| Formula | System | Method | Remark | Result |
|---|---|---|---|---|
| the reaction AlClF2* → AlF2* + Cl* on Al-terminated NiAl(100) | - | harmonic transition-state theory on r2SCAN+rVV10//rev-vdW-DF2 | the same calculation in rev-vdW-DF2 missed its lab check on barriers | log10 of the forward rate constant in s⁻¹ (200 °C) 8.4; log10 of the forward rate constant in s⁻¹ (300 °C) 9.2; log10 of the forward rate constant in s⁻¹ (400 °C) 9.8; log10 of the backward rate constant in s⁻¹ (300 °C, per site at unit coverages) 9.7; log10 of the reaction probability per collision from the gas (300 °C) 0.0 |
| the reaction Ir(C2H4)2(acac)* → Ir(C2H4)(acac)* + C2H4* on Ir(111) precovered with 23.0 B per nm² | 1.61 nm² cell, acac: acetylacetonate | harmonic transition-state theory on RPBE//rev-vdW-DF2 | the layer has a lower arrangement that the search missed; the search may have missed a lower arrangement of the layer; DFT didn't follow the whole path; may be too fast, as any rise to the separated fragments isn't counted | log10 of the forward rate constant in s⁻¹ (200 °C) -1.6; log10 of the forward rate constant in s⁻¹ (300 °C) 0.7; log10 of the forward rate constant in s⁻¹ (400 °C) 2.3; log10 of the reaction probability per collision from the gas (300 °C) -15.4 |
| reaction HCOOH* → HCO* + OH* on Ru(10-15) precovered with 2.2 tmm per nm² | 1.35 nm² cell, tmm: trimethylenemethane | harmonic transition-state theory on optB88-vdW//rev-vdW-DF2 | the same calculation in rev-vdW-DF2 missed its lab check on clean surfaces' barriers; the layer rearranges into a lower form than its reference; an adsorbed state may be short-lived; the layer has a lower arrangement that the search missed; counts from the reactant's rearranged layer; the search may have missed a lower arrangement of the layer | log10 of the forward rate constant in s⁻¹ (200 °C) 9.0; log10 of the forward rate constant in s⁻¹ (300 °C) 9.8; log10 of the forward rate constant in s⁻¹ (400 °C) 10.3 |
| reaction Ti(N(CH3)2)2Cl2* → Ti(N(CH3)2)Cl2* + N(CH3)2* on Al-terminated Al3Ti(110) precovered with 8.6 Cl per nm² | A = 1.4 nm² | harmonic transition-state theory on rev-vdW-DF2 | this method missed its lab check on clean surfaces' barriers; the surface itself rearranges; the program warned about an electronic state; may include a further rebuilding of the surface; the layer is metastable; only an estimate, as no saddle converged; may be too fast, as any rise to the separated fragments isn't counted | log10 of the forward rate constant in s⁻¹ (200 °C) -21.3; log10 of the forward rate constant in s⁻¹ (300 °C) -14.9; log10 of the forward rate constant in s⁻¹ (400 °C) -10.4; log10 of the reaction probability per collision from the gas (300 °C, if the layer doesn't block it) -27.7 |
| the reaction SiCl* + H* → HCl* + Si* on Si/Ti-terminated Ti5Si3(0001) | - | harmonic transition-state theory on optB88-vdW//rev-vdW-DF2 | the same calculation in rev-vdW-DF2 missed its lab check on barriers; the program warned about an electronic state; only an estimate, as no saddle converged | log10 of the forward rate constant in s⁻¹ (200 °C, per site at unit coverages) -11.2; log10 of the forward rate constant in s⁻¹ (300 °C, per site at unit coverages) -7.0; log10 of the forward rate constant in s⁻¹ (400 °C, per site at unit coverages) -4.0; log10 of the backward rate constant in s⁻¹ (300 °C, per site at unit coverages) 11.7 |
| reaction SiHCl3* → SiCl3* + H* on Si-terminated MnP-type RhSi(011) (axes b < a < c) precovered with 3.8 PF3 per nm² | A = 1.58 nm² | harmonic transition-state theory on rev-vdW-DF2 | this method missed its lab check on clean surfaces' barriers; may be too fast, as any rise to the separated fragments isn't counted | log10 of the forward rate constant in s⁻¹ (200 °C) 8.2; log10 of the forward rate constant in s⁻¹ (300 °C) 8.7; log10 of the forward rate constant in s⁻¹ (400 °C) 9.1; log10 of the reaction probability per collision from the gas (300 °C, if the layer doesn't block it) -4.3 |
| reaction Rh(acac)3* → Rh(acac)2* + acac* on Al/Rh-terminated RhAl(110) | acac: acetylacetonate | harmonic transition-state theory on optB88-vdW//rev-vdW-DF2 | the same calculation in rev-vdW-DF2 missed its lab check on barriers; the barrier may be far too high, as the path may not begin at the reactant's lowest pose; DFT didn't follow the whole path | log10 of the forward rate constant in s⁻¹ (200 °C) 4.4; log10 of the forward rate constant in s⁻¹ (300 °C) 6.2; log10 of the forward rate constant in s⁻¹ (400 °C) 7.4 |
| reaction NiCp(NO)* → Ni(cyclo[CCHCHCHCH])(NO)* + H* on Ni-terminated δ-Ni2Si(100) (axes b < a < c) precovered with 15.3 Si per nm² | A = 1.05 nm² | harmonic transition-state theory on rev-vdW-DF2 | this method missed its lab check on clean surfaces' barriers; a lower path, on which other bonds change too, may exist | log10 of the forward rate constant in s⁻¹ (200 °C) -10.5; log10 of the forward rate constant in s⁻¹ (300 °C) -6.4; log10 of the forward rate constant in s⁻¹ (400 °C) -3.6; log10 of the reaction probability per collision from the gas (300 °C) -2.2 |
| SiHCl3* → SiCl3* + H* over Si-terminated CoSi2(111) in the presence of 0.7 iPr-DAD per nm² | 1.49 nm² cell, iPr-dad: 1,4-diisopropyl-1,4-diazabutadiene | harmonic transition-state theory on rev-vdW-DF2 | this method missed its lab check on clean surfaces' barriers; DFT didn't follow the whole path; may be too fast, as any rise to the separated fragments isn't counted | log10 of the forward rate constant in s⁻¹ (200 °C) 7.4; log10 of the forward rate constant in s⁻¹ (300 °C) 8.2; log10 of the forward rate constant in s⁻¹ (400 °C) 8.8; log10 of the reaction probability per collision from the gas (300 °C, if the layer doesn't block it) -3.5 |
| reaction Co(acac)2* → Co(acac)* + acac* on Co/Si-terminated CoSi(100) precovered with 10.2 H per nm² | 1.56 nm² cell, acac: acetylacetonate | harmonic transition-state theory on optB88-vdW//rev-vdW-DF2 | the same calculation in rev-vdW-DF2 missed its lab check on clean surfaces' barriers; DFT didn't follow the whole path; may be too fast, as any rise to the separated fragments isn't counted | log10 of the forward rate constant in s⁻¹ (200 °C) -2.4; log10 of the forward rate constant in s⁻¹ (300 °C) 0.6; log10 of the forward rate constant in s⁻¹ (400 °C) 2.7; log10 of the reaction probability per collision from the gas (300 °C, if the layer doesn't block it) -4.8 |
| dissociation of adsorbed MoO2Cl2 into adsorbed MoO2Cl and Cl on the H-covered, Si-terminated Mo3Si(110) surface (14.8 H nm⁻²) | A = 1.35 nm² | harmonic transition-state theory on r2SCAN+rVV10//rev-vdW-DF2 | the same calculation in rev-vdW-DF2 missed its lab check on clean surfaces' barriers; the layer rearranges into a higher form than its reference, and a lower one may exist; an adsorbed state may be short-lived; may be too fast, as any rise to the separated fragments isn't counted | log10 of the forward rate constant in s⁻¹ (200 °C) 7.4; log10 of the forward rate constant in s⁻¹ (300 °C) 8.3; log10 of the forward rate constant in s⁻¹ (400 °C) 9.0 |
| the reaction SiCl3CH3* → CH3* + SiCl3* on Si-terminated Mo5Si3(110) | - | harmonic transition-state theory on optB88-vdW//rev-vdW-DF2 | the same calculation in rev-vdW-DF2 missed its lab check on barriers; a lower path, on which other bonds change too, may exist; only an estimate, as no saddle converged | log10 of the forward rate constant in s⁻¹ (200 °C) -2.2; log10 of the forward rate constant in s⁻¹ (300 °C) 0.3; log10 of the forward rate constant in s⁻¹ (400 °C) 2.0; log10 of the backward rate constant in s⁻¹ (300 °C, per site at unit coverages) -3.6; log10 of the reaction probability per collision from the gas (300 °C) -11.6 |
| the reaction RuCp2* + H* → Ru(Cp)* + CpH* on Al-terminated RuAl(100) precovered with 16.1 H per nm² | 1.61 nm² cell | harmonic transition-state theory on r2SCAN+rVV10//rev-vdW-DF2 | the same calculation in rev-vdW-DF2 missed its lab check on clean surfaces' barriers; the layer rearranges into a higher form than its reference, and a lower one may exist; DFT didn't follow the whole path; may be too fast, as any rise to the separated fragments isn't counted | log10 of the forward rate constant in s⁻¹ (200 °C, per site at unit coverages) -2.9; log10 of the forward rate constant in s⁻¹ (300 °C, per site at unit coverages) -0.3; log10 of the forward rate constant in s⁻¹ (400 °C, per site at unit coverages) 1.6 |
| NiCl2_ads + H_ads → NiCl_ads + HCl_ads on mixed Ni/Si-terminated NiSi(111) pre-covered with 2.6 H per nm² | A = 1.16 nm² | harmonic transition-state theory on rev-vdW-DF2 | this method missed its lab check on clean surfaces' barriers; the layer rearranges into a higher form than its reference, and a lower one may exist; it may split as it lands; the barrier may be too low, as DFT didn't follow the whole path | log10 of the forward rate constant in s⁻¹ (200 °C, per site at unit coverages) 1.9; log10 of the forward rate constant in s⁻¹ (300 °C, per site at unit coverages) 3.9; log10 of the forward rate constant in s⁻¹ (400 °C, per site at unit coverages) 5.4 |
| the reaction Mo(cyclo[CCHCHCHCH])* → Mo* + cyclo[CCHCHCHCH]* on Si-terminated hexagonal MoSi2(10-11) | - | harmonic transition-state theory on optB88-vdW//rev-vdW-DF2 | the same calculation in rev-vdW-DF2 missed its lab check on barriers; DFT didn't follow the whole path | log10 of the forward rate constant in s⁻¹ (200 °C) -7.7; log10 of the forward rate constant in s⁻¹ (300 °C) -3.9; log10 of the forward rate constant in s⁻¹ (400 °C) -1.3; log10 of the backward rate constant in s⁻¹ (300 °C, per site at unit coverages) 7.5 |
| AlCl3* → AlCl2* + Cl* on Al/Cu-terminated θ-CuAl2(101) | - | harmonic transition-state theory on RPBE//rev-vdW-DF2 | - | log10 of the forward rate constant in s⁻¹ (200 °C) 12.3; log10 of the forward rate constant in s⁻¹ (300 °C) 12.4; log10 of the forward rate constant in s⁻¹ (400 °C) 12.4; log10 of the backward rate constant in s⁻¹ (300 °C, per site at unit coverages) 12.2; log10 of the reaction probability per collision from the gas (300 °C) 0.0 |